Computed values

With r2SCAN, we obtain for tetragonal Be3SiB2 (space group I-42d) a density of 2.48 g cm⁻³, an energy above the lowest-energy combination of other phases of 4 meV atom⁻¹ and a cohesive energy of the solid of 4.80 eV per atom.